Q: What does r²SCAN give for an O atom (bonded to 2 In, 1 Ga and 1 Zn; 3.68 Å from the defect) at an O vacancy holding two H (charge +2; as one H on metal and a hydroxyl; the missing O was bonded to 2 In and 2 Ga; nearest metals Ga at 1.7 Å, In at 2.3 Å, In at 2.4 Å, Ga at 2.6 Å and In at 3.5 Å) in amorphous In-Ga-Zn oxide (In:Ga:Zn = 3:2:1) (remark: such values missed their lab check; a learned potential made the glass)?
A: The ¹⁷O quadrupolar coupling constant C_Q is -2.19 MHz and the quadrupole asymmetry parameter η is 0.73.

Task: estimate the r²SCAN result for a complex of tantalum substituting for tungsten and nitrogen substituting for sulfur (Ta_W–N_S) in 2H-S₂W in P6₃/mmc, No. 194 (2H polytype, at the measured lattice, charge -1, Cs symmetry, local vibrational mode: the 4th highest of 4, mostly of atoms other than the defect's N, in a phonon gap).
Answer: squared amplitude of the normalized mass-weighted eigenvector on a Ta atom 2.03 Å from the defect N 0.26, squared amplitude of the normalized mass-weighted eigenvector on a W atom 2.00 Å from the defect N 0.25 and squared amplitude of the normalized mass-weighted eigenvector on a W atom 2.01 Å from the defect N 0.23

Task: estimate the HISS result for H_i near the SiO₂/GaN interface, both polar faces of GaN (1.8 Å into the amorphous SiO2 from interface 1, the Ga face, (0001), of GaN against SiO2, bonded to 1 O at charge +1, bonded to 1 Ga at charge -1) (remark: one site in one model; shallow levels aren't counted).
Answer: stable defect charge at EF − EV = 0, with EV that of GaN 1 e and stable charge state at the CBM of GaN -1 e

Task: estimate the HISS result for a vacancy of Zr in ZrSiO4 in I41/amd (net spin 0 μB at charge -2 and 1 μB at charge -3) (remark: a lower electronic state was found; one charge is never the lowest (negative U); one vibration describes it poorly; such values missed their lab check).
Answer: Huang–Rhys factor in charge state -2, starting from the geometry of charge state -3 34, effective harmonic phonon energy of the q = -2 potential energy curve in the -2/-3 configuration coordinate diagram 108 meV, Huang–Rhys factor in charge state -3, starting from the geometry of charge state -2 140 and effective harmonic phonon energy of the q = -3 potential energy curve in the -2/-3 configuration coordinate diagram 35 meV

Q: What does r²SCAN give for a Ga atom (neighbours O at 1.86, 1.90, 1.93, 2.00 and 2.05 Å; nearest metal In at 3.10 Å) in amorphous oxide with a metal composition of In:Ga:Zn = 3:1:1 (sample 5, generated by quenching, no defect introduced) (remark: not checked against measurements; a learned potential made the glass)?
A: The Ga 1s binding energy shift without final-state effects, relative to the Ga average in the defect-free film is 0.09 eV.

Q: What does r²SCAN with a full core hole give for an O atom (neighbours In at 2.05 Å (which has 5 O), In at 2.09 Å (5 O), In at 2.21 Å (6 O)) in amorphous ternary oxide containing indium and zinc in a mole ratio of 1 to 1 (defect-free quenched configuration #7, spectral broadening 1 eV, measured ZnO peak used as the energy calibration standard) (remark: such values missed their lab check; a learned potential made the glass)?
A: The X-ray absorption onset E_onset at the O K edge (0.25 Mb criterion) is 530.97 eV, the O K-edge XAS centroid (528–548 eV) is 538.25 eV, the E_peak (O K-edge XAS, peak 1 of 4) is 533.5 eV, the O K-edge NEXAFS peak energy (2nd peak out of 4) is 536.7 eV, the position of the 3rd of 4 oxygen K-edge X-ray absorption peaks is 538.9 eV and the O K-edge NEXAFS peak position (4th of 4) is 545.3 eV.

Q: What does r²SCAN give for an additional H atom in a-Ti₄₂C₁₇N₄₁ (in one cell, at the highest saddle of the easiest endless path, with nearby atoms C 1.11, Ti 1.81, C 1.85 Å away) (remark: a learned potential made the glass)?
A: The imaginary vibrational frequency of H in the fixed host, lowest of three modes is 207 1/cm, the frozen-host H vibrational frequency ν2 (second of three in ascending order) is 1511 1/cm and the vibrational frequency ν_max of H (highest of 3 modes, fixed host) is 2752 1/cm.

Task: estimate the RPBE//rev-vdW-DF2 result for Ta(cyclo[CCHCHCHCH])(CO)4 adsorbed on N-terminated ε-TaN(10-11) (remark: the same calculation in rev-vdW-DF2 missed its lab check; an adsorbate's ring lies on the surface, and has nearly left its metal; some starts fell apart, so it may be short-lived).
Answer: energy of formation from Ta(s), CH₄(g), H₂O(g) and H₂(g) 12.63 eV